Computed values

compound & case & theory & remark & result \\
\hline
substrate-free Hf0.5Zr0.5O2 film with a thickness of 2 cation layers, cut parallel to the (001) plane of the polar Pca21 crystal & polar axis c, Hf and Zr in alternate planes, with 2 × (O replaced by 2 F) on each face per 26 Å² cell, faces named by its polarization as cut & HSE06 on r²SCAN+rVV10 geometries & not checked against measurements; the film left that phase as it relaxed, and what it became depends on the search & surface excess energy per unit area, averaged over the top and bottom surfaces and referenced to the crystal and free HF and H2O at 0 K -1.462 J/m2; energy with respect to the bulk monoclinic (P21/c) phase and isolated HF and H2O molecules at 0 K -1139.4 meV per cation; vacuum level step across the film (positive-polarization side minus negative-polarization side) 0.00 eV \\
substrate-free HfO2 film with a thickness of 3 cation layers, cut parallel to the (111) plane of the polar Pca21 crystal & polar axis c, bare & PBEsol on r²SCAN+rVV10 geometries & not checked against measurements; includes the effect of the field from its faces' net charge & slab energy in excess of the bulk crystal divided by the total area of both surfaces 1.346 J/m2; E − E(bulk monoclinic P21/c) 688.7 meV per cation \\
free-standing (001) slab of tetragonal (P42/nmc) ZrO2 with 6 cation layers & indexed on a 3.6 × 3.6 × 5.2 Å cell, with 1 × (O replaced by 2 F) on each face per 26 Å² cell & HSE06 on r²SCAN+rVV10 geometries & not checked against measurements; the film left that phase as it relaxed, and what it became depends on the search & surface excess energy per unit area, averaged over the top and bottom surfaces and referenced to the crystal and free HF and H2O at 0 K -0.243 J/m2; energy with respect to the bulk monoclinic (P21/c) phase and isolated HF and H2O molecules at 0 K 30.0 meV per cation; total-energy change per oxygen atom of the bare film replaced by 2 F, with uptake of HF and release of H2O (exothermic if negative) -2.445 eV; size of the vacuum-level shift from one face to the other 0.00 eV \\